{"compound": "m-hafnium(IV) oxide", "system": "W-Sn pair (W_Hf–Sn_Hf), charge -1, spin 1/2, about C1 symmetry, nucleus: O with 1 W at 2.12 Å, 2 Hf at 2.14 to 2.21 Å and 1 Sn at 2.38 Å, 2.12 Å from the atom with the most spin", "method": "DFT-HSE06", "remark": "this charge is never the stable one; may be spin-contaminated", "Fermi contact hyperfine coupling a_iso of ¹⁷O [MHz]": 53.2, "¹⁷O anisotropic HFCC A_aniso (A∥ = A_iso + 2A_aniso) [MHz]": 8.85, "oxygen-17 quadrupole coupling constant (QCC) [MHz]": -1.64, "EFG asymmetry parameter η": 0.54, "Voronoi spin population of the atom [electrons]": -0.024, "integrated s spin density inside the atomic PAW sphere [electrons]": -0.006}